Computed values

- B₂CrW in I4₁md: PBEsol V/N 9.3 A^3/atom
- ScBiS3 in P21/m, P substituting for S (next to 3 Bi), 1 in 24: LDA (remark: doubtful: it includes the strain energy of another functional's geometry) ΔE_sub 2.25 eV
- Ag₆SrZn₆ in C2/m, neutral missing silver atom (site 1 of 3), 26-atom host supercell: PBEsol DOS within ~0.4 eV of E_F 0.351 states/eV per atom
- iridium diboride(1 0 0) surface in Pmmn, 7.8 Å slab: WC workfunction 5.26 eV
- GaIn₂PSb₂ in P3m1: MACE-MPA-0 (machine-learned potential) (remark: without LO-TO splitting) highest-frequency Γ mode without LO–TO splitting 289 cm^-1
- CoCuIn in Cmcm: HSE06 DOS within ~0.4 eV of E_F 0.312 states/eV per atom, maximum atom-resolved spin moment 1.962 Bohr magnetons
- CaF₄Mg in C2/c, neutral copper in an interstitial position, 24-atom host supercell: HSE12s (remark: doubtful) calculated largest E_g near the Fermi energy 3.198 eV
- yttrium trifluoride in P3̄c1: LDA calculated minimum direct energy gap 7.503 eV